Q: What does HSE06 with spin–orbit coupling give for free holes in CdZn3Se4 [P-43m]?
A: The Seebeck coefficient at 900 K (doping 1e+18 per cm³) is 675 μV/K, the Seebeck coefficient at 900 K (doping 1e+19 per cm³) is 477 μV/K, the Seebeck coefficient at 900 K (doping 1e+20 per cm³) is 285 μV/K and the Seebeck coefficient at 900 K (doping 1e+21 per cm³) is 130 μV/K.

Q: What does r²SCAN with spin–orbit coupling give for conduction-band electrons in Mg2ZnSe2S [Cmc2_1]?
A: The Seebeck coefficient at 900 K (doping 1e+18 per cm³) is -441 μV/K, the Seebeck coefficient at 900 K (doping 1e+19 per cm³) is -249 μV/K and the Seebeck coefficient at 900 K (doping 1e+20 per cm³) is -93 μV/K.

Q: What does r²SCAN with spin–orbit coupling give for conduction-band electrons in La4YN5 [I4] (remark: The undoped crystal's own electrons and holes change the coefficient by 10 μV/K or more up to 10¹⁸ per cm³ at 600 K and up to 10¹⁹ at 900 K, and the second set's often at heavier doping and lower temperature too. Those values hang on the gap, and on giving electrons and holes the same relaxation time. r2SCAN usually makes a gap too narrow. HSE06 gives these bands a gap of 0.92 eV)?
A: The Seebeck coefficient at 900 K (doping 1e+18 per cm³) is -155 μV/K, the Seebeck coefficient at 900 K (doping 1e+19 per cm³) is -230 μV/K and the Seebeck coefficient at 900 K (doping 1e+20 per cm³) is -146 μV/K.

Task: estimate the HSE06 with spin–orbit coupling result for conduction-band electrons in Ga2SbS4 [P4/nnc].
Answer: Seebeck coefficient at 900 K (doping 1e+18 per cm³) -732 μV/K, Seebeck coefficient at 900 K (doping 1e+19 per cm³) -533 μV/K, Seebeck coefficient at 900 K (doping 1e+20 per cm³) -334 μV/K and Seebeck coefficient at 900 K (doping 1e+21 per cm³) -131 μV/K

Q: What does HSE06 with spin–orbit coupling give for conduction-band electrons in Ba4TeSe3 [Pmmm]?
A: The Seebeck coefficient at 900 K (doping 1e+18 per cm³) is -636 μV/K, the Seebeck coefficient at 900 K (doping 1e+19 per cm³) is -438 μV/K, the Seebeck coefficient at 900 K (doping 1e+20 per cm³) is -245 μV/K and the Seebeck coefficient at 900 K (doping 1e+21 per cm³) is -86 μV/K.

Q: What does r²SCAN with spin–orbit coupling give for free holes in AgCu2PS4 [I-42m]?
A: The Seebeck coefficient at 900 K (doping 1e+18 per cm³) is 828 μV/K, the Seebeck coefficient at 900 K (doping 1e+19 per cm³) is 630 μV/K, the Seebeck coefficient at 900 K (doping 1e+20 per cm³) is 432 μV/K and the Seebeck coefficient at 900 K (doping 1e+21 per cm³) is 235 μV/K.

Task: estimate the HSE06 with spin–orbit coupling result for free holes in Ag4(SO4)Te [P2_13] (remark: The holes are so heavy that they may hop rather than move in bands, which the calculation assumes).
Answer: Seebeck coefficient at 900 K (doping 1e+18 per cm³) 787 μV/K, Seebeck coefficient at 900 K (doping 1e+19 per cm³) 589 μV/K, Seebeck coefficient at 900 K (doping 1e+20 per cm³) 391 μV/K and Seebeck coefficient at 900 K (doping 1e+21 per cm³) 193 μV/K

Task: estimate the HSE06 with spin–orbit coupling result for conduction-band electrons in clinopyroxene zinc metasilicate [C2/c].
Answer: Seebeck coefficient at 900 K (doping 1e+18 per cm³) -526 μV/K, Seebeck coefficient at 900 K (doping 1e+19 per cm³) -330 μV/K and Seebeck coefficient at 900 K (doping 1e+20 per cm³) -149 μV/K

Q: What does r²SCAN with spin–orbit coupling give for electrons in LiLaP4O12 [C2/c] (remark: The electrons are so heavy that they may hop rather than move in bands, which the calculation assumes)?
A: The Seebeck coefficient at 900 K (doping 1e+18 per cm³) is -882 μV/K, the Seebeck coefficient at 900 K (doping 1e+19 per cm³) is -683 μV/K, the Seebeck coefficient at 900 K (doping 1e+20 per cm³) is -485 μV/K and the Seebeck coefficient at 900 K (doping 1e+21 per cm³) is -284 μV/K.

Task: estimate the r²SCAN with spin–orbit coupling result for electrons in BaAg2GeSeS3 [Cm] (remark: The undoped crystal's own electrons and holes change the coefficient by 10 μV/K or more up to 10¹⁸ per cm³ at 900 K, and the second set's often at heavier doping and lower temperature too. Those values hang on the gap, and on giving electrons and holes the same relaxation time. r2SCAN usually makes a gap too narrow. HSE06 gives these bands a gap of 1.44 eV).
Answer: Seebeck coefficient at 900 K (doping 1e+18 per cm³) -444 μV/K, Seebeck coefficient at 900 K (doping 1e+19 per cm³) -262 μV/K and Seebeck coefficient at 900 K (doping 1e+20 per cm³) -113 μV/K

Q: What does HSE06 with spin–orbit coupling give for free holes in Zn2TeSe [R3m]?
A: The Seebeck coefficient at 900 K (doping 1e+18 per cm³) is 554 μV/K, the Seebeck coefficient at 900 K (doping 1e+19 per cm³) is 358 μV/K, the Seebeck coefficient at 900 K (doping 1e+20 per cm³) is 183 μV/K and the Seebeck coefficient at 900 K (doping 1e+21 per cm³) is 70 μV/K.

Task: estimate the r²SCAN with spin–orbit coupling result for holes in HfGe2F8 [C2/m].
Answer: Seebeck coefficient at 900 K (doping 1e+18 per cm³) 814 μV/K, Seebeck coefficient at 900 K (doping 1e+19 per cm³) 615 μV/K, Seebeck coefficient at 900 K (doping 1e+20 per cm³) 416 μV/K and Seebeck coefficient at 900 K (doping 1e+21 per cm³) 216 μV/K

Q: What does HSE06 with spin–orbit coupling give for electrons in Mg4Te3Se [P-4m2]?
A: The Seebeck coefficient at 900 K (doping 1e+18 per cm³) is -453 μV/K, the Seebeck coefficient at 900 K (doping 1e+19 per cm³) is -261 μV/K and the Seebeck coefficient at 900 K (doping 1e+20 per cm³) is -111 μV/K.

Q: What does r²SCAN with spin–orbit coupling give for conduction-band electrons in Bi(HSeO3)(SeO3) [Cmc2_1]?
A: The Seebeck coefficient at 900 K (doping 1e+18 per cm³) is -691 μV/K, the Seebeck coefficient at 900 K (doping 1e+19 per cm³) is -492 μV/K, the Seebeck coefficient at 900 K (doping 1e+20 per cm³) is -297 μV/K and the Seebeck coefficient at 900 K (doping 1e+21 per cm³) is -119 μV/K.

Task: estimate the r²SCAN with spin–orbit coupling result for electrons in Zn2GeTe4 [I-42m] (remark: The undoped crystal's own electrons and holes change the coefficient by 10 μV/K or more up to 10¹⁸ per cm³ at 600 K and up to 10¹⁹ at 900 K, and the second set's often at heavier doping and lower temperature too. Those values hang on the gap, and on giving electrons and holes the same relaxation time. r2SCAN usually makes a gap too narrow. HSE06 gives these bands a gap of 0.88 eV).
Answer: Seebeck coefficient at 900 K (doping 1e+18 per cm³) -40 μV/K, Seebeck coefficient at 900 K (doping 1e+19 per cm³) -301 μV/K, Seebeck coefficient at 900 K (doping 1e+20 per cm³) -220 μV/K and Seebeck coefficient at 900 K (doping 1e+21 per cm³) -96 μV/K

Q: What does HSE06 with spin–orbit coupling give for electrons in FeSe2 [Pa-3]?
A: The Seebeck coefficient at 900 K (doping 1e+18 per cm³) is -530 μV/K, the Seebeck coefficient at 900 K (doping 1e+19 per cm³) is -334 μV/K and the Seebeck coefficient at 900 K (doping 1e+20 per cm³) is -154 μV/K.

Q: What does r²SCAN with spin–orbit coupling give for free holes in AgZn2AlS4 [I-42m]?
A: The Seebeck coefficient at 900 K (doping 1e+18 per cm³) is 845 μV/K, the Seebeck coefficient at 900 K (doping 1e+19 per cm³) is 647 μV/K, the Seebeck coefficient at 900 K (doping 1e+20 per cm³) is 449 μV/K and the Seebeck coefficient at 900 K (doping 1e+21 per cm³) is 254 μV/K.

Q: What does HSE06 with spin–orbit coupling give for free holes in potassium hexahydro-closo-hexaborate [Fm-3m] (remark: The holes are so heavy that they may hop rather than move in bands, which the calculation assumes)?
A: The Seebeck coefficient at 900 K (doping 1e+18 per cm³) is 884 μV/K, the Seebeck coefficient at 900 K (doping 1e+19 per cm³) is 685 μV/K, the Seebeck coefficient at 900 K (doping 1e+20 per cm³) is 486 μV/K and the Seebeck coefficient at 900 K (doping 1e+21 per cm³) is 287 μV/K.

Q: What does HSE06 with spin–orbit coupling give for free holes in SrP [P-62m]?
A: The Seebeck coefficient at 900 K (doping 1e+18 per cm³) is 625 μV/K, the Seebeck coefficient at 900 K (doping 1e+19 per cm³) is 441 μV/K, the Seebeck coefficient at 900 K (doping 1e+20 per cm³) is 249 μV/K and the Seebeck coefficient at 900 K (doping 1e+21 per cm³) is 88 μV/K.

Q: What does HSE06 with spin–orbit coupling give for conduction-band electrons in ZnIn2TeSe3 [P1]?
A: The Seebeck coefficient at 900 K (doping 1e+18 per cm³) is -403 μV/K, the Seebeck coefficient at 900 K (doping 1e+19 per cm³) is -216 μV/K and the Seebeck coefficient at 900 K (doping 1e+20 per cm³) is -92 μV/K.

Q: What does HSE06 with spin–orbit coupling give for holes in Ba3Ir2H12 [P-3m1] (remark: The holes are so heavy that they may hop rather than move in bands, which the calculation assumes)?
A: The Seebeck coefficient at 900 K (doping 1e+18 per cm³) is 849 μV/K, the Seebeck coefficient at 900 K (doping 1e+19 per cm³) is 651 μV/K, the Seebeck coefficient at 900 K (doping 1e+20 per cm³) is 452 μV/K and the Seebeck coefficient at 900 K (doping 1e+21 per cm³) is 251 μV/K.

Task: estimate the HSE06 with spin–orbit coupling result for free holes in CaZnSi3O8 [P-1] (remark: The holes are so heavy that they may hop rather than move in bands, which the calculation assumes).
Answer: Seebeck coefficient at 900 K (doping 1e+18 per cm³) 799 μV/K, Seebeck coefficient at 900 K (doping 1e+19 per cm³) 600 μV/K, Seebeck coefficient at 900 K (doping 1e+20 per cm³) 402 μV/K and Seebeck coefficient at 900 K (doping 1e+21 per cm³) 200 μV/K

Task: estimate the r²SCAN with spin–orbit coupling result for electrons in ZrS3 [Cmcm].
Answer: Seebeck coefficient at 900 K (doping 1e+18 per cm³) -648 μV/K, Seebeck coefficient at 900 K (doping 1e+19 per cm³) -456 μV/K, Seebeck coefficient at 900 K (doping 1e+20 per cm³) -263 μV/K and Seebeck coefficient at 900 K (doping 1e+21 per cm³) -119 μV/K

Q: What does HSE06 with spin–orbit coupling give for free holes in Ag2SeF6 [C2/m]?
A: The Seebeck coefficient at 900 K (doping 1e+18 per cm³) is 742 μV/K, the Seebeck coefficient at 900 K (doping 1e+19 per cm³) is 544 μV/K, the Seebeck coefficient at 900 K (doping 1e+20 per cm³) is 348 μV/K and the Seebeck coefficient at 900 K (doping 1e+21 per cm³) is 167 μV/K.